Computed values

Calculations on Hf2NS2 (space group P-3m1) with a learned potential, which relaxed it where DFT didn't yield a volume, as a learned potential alone relaxes it of 17.19 Å³ per atom, a formation energy, as a learned potential alone relaxes it of -1.739 eV per atom and an energy above rivals, as a learned potential alone relaxes it of 126 meV per atom.

With a learned potential, which relaxed it where DFT didn't, we obtain for Ti$_4$MoB$_2$ (space group Cmmm) a volume, as a learned potential alone relaxes it of 13.06 Å³ per atom, a formation energy, as a learned potential alone relaxes it of -0.439 eV per atom and an energy above rivals, as a learned potential alone relaxes it of 54 meV per atom.

With a learned potential, which relaxed it where DFT didn't, we obtain for TlIrTe$_2$ (space group R-3m) a volume, as a learned potential alone relaxes it of 26.26 Å³ per atom, a formation energy, as a learned potential alone relaxes it of -0.220 eV per atom and an energy above rivals, as a learned potential alone relaxes it of 67 meV per atom.

Calculations on NaAgO$_2$ (space group Pnma) with a learned potential, which relaxed it where DFT didn't yield a volume, as a learned potential alone relaxes it of 12.67 Å³ per atom, a formation energy, as a learned potential alone relaxes it of -0.709 eV per atom and an energy above rivals, as a learned potential alone relaxes it of 34 meV per atom.

With a learned potential, which relaxed it where DFT didn't, we obtain for CaMg$_3$Ga$_4$ (space group Im-3m) a volume, as a learned potential alone relaxes it of 20.44 Å³ per atom, a formation energy, as a learned potential alone relaxes it of -0.173 eV per atom and an energy above rivals, as a learned potential alone relaxes it of 111 meV per atom.

With a learned potential, which relaxed it where DFT didn't, we obtain for ScNb4GaSi3 (space group P-1) a volume, as a learned potential alone relaxes it of 16.31 Å³ per atom, a formation energy, as a learned potential alone relaxes it of -0.691 eV per atom and an energy above rivals, as a learned potential alone relaxes it of 35 meV per atom.

Calculations on Cs$_3$Au$_4$ (space group Immm) with a learned potential, which relaxed it where DFT didn't yield a volume, as a learned potential alone relaxes it of 35.19 Å³ per atom, a formation energy, as a learned potential alone relaxes it of -0.121 eV per atom and an energy above rivals, as a learned potential alone relaxes it of 67 meV per atom.

With a learned potential, which relaxed it where DFT didn't, we obtain for SrY$_4$As$_4$ (space group I4/mmm) a volume, as a learned potential alone relaxes it of 27.44 Å³ per atom, a formation energy, as a learned potential alone relaxes it of -1.530 eV per atom and an energy above rivals, as a learned potential alone relaxes it of 49 meV per atom.

Calculations on TeCl$_3$F$_3$ (space group R3m) with the learned potential PET-MAD, at its own relaxed structure and not DFT's yield a volume, as a learned potential alone relaxes it of 25.22 Å³ per atom, a formation energy, as a learned potential alone relaxes it of -1.313 eV per atom and an energy above rivals, as a learned potential alone relaxes it of 33 meV per atom.

Calculations on BaIrSi (space group Pnma) with a learned potential, which relaxed it where DFT didn't yield a volume, as a learned potential alone relaxes it of 26.35 Å³ per atom, a formation energy, as a learned potential alone relaxes it of -0.583 eV per atom and an energy above rivals, as a learned potential alone relaxes it of 138 meV per atom.

With the learned potential PET-OMATPES, at its own relaxed structure and not DFT's, we obtain for La$_2$NiCu$_2$Bi$_4$ (space group P4mm) a volume, as a learned potential alone relaxes it of 24.68 Å³ per atom, a formation energy, as a learned potential alone relaxes it of -0.500 eV per atom and an energy above rivals, as a learned potential alone relaxes it of 77 meV per atom.

Calculations on Li2AlSi (space group P63/mmc) with a learned potential, which relaxed it where DFT didn't yield a volume, as a learned potential alone relaxes it of 16.12 Å³ per atom, a formation energy, as a learned potential alone relaxes it of -0.153 eV per atom and an energy above rivals, as a learned potential alone relaxes it of 113 meV per atom.

With a learned potential, which relaxed it where DFT didn't, we obtain for Ca$_2$Be$_3$SiAs$_2$ (space group P3m1) a volume, as a learned potential alone relaxes it of 17.98 Å³ per atom, a formation energy, as a learned potential alone relaxes it of -0.592 eV per atom and an energy above rivals, as a learned potential alone relaxes it of 90 meV per atom.

With a learned potential, which relaxed it where DFT didn't, we obtain for ScNb$_5$GaSi$_3$ (space group Amm2) a volume, as a learned potential alone relaxes it of 16.25 Å³ per atom, a formation energy, as a learned potential alone relaxes it of -0.647 eV per atom and an energy above rivals, as a learned potential alone relaxes it of 54 meV per atom.

Calculations on Li4Ca3Sn4 (space group Immm) with a learned potential, which relaxed it where DFT didn't yield a volume, as a learned potential alone relaxes it of 23.94 Å³ per atom, a formation energy, as a learned potential alone relaxes it of -0.524 eV per atom and an energy above rivals, as a learned potential alone relaxes it of 60 meV per atom.

Calculations on Ba$_2$ZnSi (space group P6$_3$/mmc) with a learned potential, which relaxed it where DFT didn't yield a volume, as a learned potential alone relaxes it of 36.04 Å³ per atom, a formation energy, as a learned potential alone relaxes it of -0.332 eV per atom and an energy above rivals, as a learned potential alone relaxes it of 31 meV per atom.

With a learned potential, which relaxed it where DFT didn't, we obtain for Ca$_3$PdSn (space group Pm-3m) a volume, as a learned potential alone relaxes it of 31.65 Å³ per atom, a formation energy, as a learned potential alone relaxes it of -0.397 eV per atom and an energy above rivals, as a learned potential alone relaxes it of 294 meV per atom.

With a learned potential, which relaxed it where DFT didn't, we obtain for SrAu$_2$Si$_2$ (space group I4/mmm) a volume, as a learned potential alone relaxes it of 19.99 Å³ per atom, a formation energy, as a learned potential alone relaxes it of -0.360 eV per atom and an energy above rivals, as a learned potential alone relaxes it of 95 meV per atom.

Calculations on CaNiAl (space group Cmcm) with a learned potential, which relaxed it where DFT didn't yield a volume, as a learned potential alone relaxes it of 19.01 Å³ per atom, a formation energy, as a learned potential alone relaxes it of -0.365 eV per atom and an energy above rivals, as a learned potential alone relaxes it of 83 meV per atom.

Calculations on Zr$_2$PtCd (space group Fm-3m) with a learned potential, which relaxed it where DFT didn't yield a volume, as a learned potential alone relaxes it of 19.50 Å³ per atom, a formation energy, as a learned potential alone relaxes it of -0.443 eV per atom and an energy above rivals, as a learned potential alone relaxes it of 196 meV per atom.

With a learned potential, which relaxed it where DFT didn't, we obtain for CaCu$_2$P$_4$ (space group I4/mmm) a volume, as a learned potential alone relaxes it of 17.85 Å³ per atom, a formation energy, as a learned potential alone relaxes it of -0.307 eV per atom and an energy above rivals, as a learned potential alone relaxes it of 180 meV per atom.

With a learned potential, which relaxed it where DFT didn't, we obtain for MgZnMo$_3$N$_5$ (space group P-6m2) a volume, as a learned potential alone relaxes it of 9.70 Å³ per atom, a formation energy, as a learned potential alone relaxes it of -0.581 eV per atom and an energy above rivals, as a learned potential alone relaxes it of 29 meV per atom.

Calculations on Sc3PtBe3Si2 (space group P-62m) with a learned potential, which relaxed it where DFT didn't yield a volume, as a learned potential alone relaxes it of 14.72 Å³ per atom, a formation energy, as a learned potential alone relaxes it of -0.705 eV per atom and an energy above rivals, as a learned potential alone relaxes it of 29 meV per atom.

With a learned potential, which relaxed it where DFT didn't, we obtain for Li$_7$CaCuAl (space group R3m) a volume, as a learned potential alone relaxes it of 19.41 Å³ per atom, a formation energy, as a learned potential alone relaxes it of -0.017 eV per atom and an energy above rivals, as a learned potential alone relaxes it of 62 meV per atom.